Formula, Space group, Case, Functional, Result
Co2FeGeO6, R3, -, r2SCAN+U, stiffness matrix element C15 -1.2 GPa
MoNb2Sn, P42/mmc, -, r2SCAN meta-GGA, free-carrier plasma frequency 2.37 eV; √⟨v_F²⟩ 2.85 ×10⁵ m/s; ρλ 28.3 ×10⁻¹⁶ Ω m²; minimum plasma energy ħω_p 2.31 eV; largest principal plasma frequency 2.49 eV; ρλ along the most favorable axis 26.0 ×10⁻¹⁶ Ω m²
Al3Cu3Sc2Zr, Amm2, -, r2SCAN meta-GGA, modulus of rigidity (G) 56.9 GPa; Young modulus 146 GPa; Poisson's coefficient ν 0.29; crystallographic density Dx 5.05 g/cm³; bulk modulus B 114 GPa; universal anisotropy factor AU 2.7
InO10U3, P-1, -, r2SCAN+U, distance to the convex hull 0.0 meV per atom; crystallographic density Dx 7.66 g/cm³
Cl14Mn3Rb6, P3, -, r2SCAN+U+rVV10, electron DOS effective mass 15 m0; electron effective density of states (Nc) at 300 K 1.5e+21 cm^-3; separation between the lowest conduction band and the next one of the same spin 0.00 eV; energy distance to the bottom of the conduction band of opposite spin 1.79 eV; effective hole mass 11 m0; hole DOS mass mdh 4.1 m0
Ni2SiY2, Immm, -, r2SCAN meta-GGA, volume 17.8 Å^3/atom
cubic Br3CsGe, Pm-3m, -, r2SCAN+rVV10, volume 33.1 Å^3/atom
alpha-Li7N4V, -, -, r2SCAN + spin-orbit coupling, magnitude of the valence-band spin splitting 0.00 meV; linear-in-k valence-band spin-splitting parameter 0.00 eV Å; conduction-band spin splitting Δc 0.00 meV; coefficient α of the linear-in-k spin splitting in the conduction band 0.00 eV Å
F6MgMnSn, P312, recoil-free γ-ray resonance absorption by tin-119, r2SCAN meta-GGA, Sn isomer shift δ (vs. CaSnO3 or SnO2) 4.62 mm/s; Mössbauer quadrupole splitting of tin 0.08 mm/s; electric field gradient Vzz at Sn -0.90 ×10²¹ V/m²; Sn quadrupolar asymmetry parameter ηQ 0.00
La3Rh2, P-3m1, -, r2SCAN meta-GGA, free-carrier plasma frequency 3.61 eV; √⟨v_F²⟩ 4.38 ×10⁵ m/s; ρλ 17.2 ×10⁻¹⁶ Ω m²; minimum plasma energy ħω_p 3.24 eV; largest principal plasma frequency 3.78 eV; ρλ along the most favorable axis 15.5 ×10⁻¹⁶ Ω m²
Cl6InTiV, C2/c, -, r2SCAN+U+rVV10, distance to the convex hull 23 meV per atom; crystallographic density Dx 2.92 g/cm³
Cu3Ga3Se2Te4, Cc, -, r2SCAN+rVV10 shifted to the HSE06 gap, calculated absorption onset energy minus bandgap 0.08 eV; threshold energy for direct absorption of 10 per micrometer 2.17 eV; α at 589 nm (direct transitions only) 8.4 per μm; ideal solar cell efficiency for a 0.5 μm thick absorber with direct absorption only 30.1 %
Cu4Pt3Ti2, C2/m, -, r2SCAN meta-GGA, Ti 3d projected DOS at the Fermi level (states/eV per Ti atom) 0.80; Pt 5d projected DOS at the Fermi level (states/eV per Pt atom) 0.20; Cu 3d projected DOS at the Fermi level (states/eV per Cu atom) 0.089
CsO8PrW2, C2/c, -, r2SCAN meta-GGA, electron DOS effective mass 5.7 m0; electron effective density of states (Nc) at 300 K 3.4e+20 cm^-3; energy distance from the lowest conduction band to the next 0.06 eV; effective hole mass 3.6 m0; hole DOS mass mdh 4.4 m0; effective density of states in the valence band at 300 K 2.3e+20 cm^-3
Np2Be4AlSi3, P-4m2, -, r2SCAN meta-GGA, L* 74; a* value 2; CIELAB yellow-blue coordinate b* 0.00; chroma C* 2
CsF2Fe9NaO24P6, P-1, -, r2SCAN+U shifted to the HSE06 gap, refractive index at 589 nm in a direction 32° from the b axis 1.73; refractive index at 589 nm at 17° to the c axis 1.73; refractive index n at 38° from [100] (λ = 589 nm) 1.74